First-principles data

[r²SCANh] tetragonal Li3AsSe4 (I-42m): E_form = -0.9 eV per atom